Simulation summary

With PBEsol + Landauer transport, we obtain for an interlayer of oxygen (8 atoms/nm²) sandwiched between Si-terminated (111) surfaces of fluorite-structure NiSi<sub>2</sub> (listed bottom first, close-packed rows parallel across the junction, the two leads twinned) (remark: the same calculation in r2SCAN missed its lab check on sharp joins of pure metals; an idealized interface) an area-normalized resistance of 16.0 fΩ m², a mean electron reflectivity of 90.7 % and a ballistic Landauer conductance per unit area of 0.05685 ×10¹⁵ S/m².

With r2SCAN on r2SCAN+rVV10 geometries, we obtain for the adsorbed product of the step O-H* + Hf(MeCp)2Me(OMe) → O-Hf(MeCp)2Me* + MeOH on α-cristobalite SiO<sub>2</sub>(101) with 4.9 Q³ silanols/nm² (surface coverage 0.61 nm⁻²) (remark: the product may have lower forms) a vacuum level with the adsorbate relative to that of the adsorbate-free surface of -0.64 eV.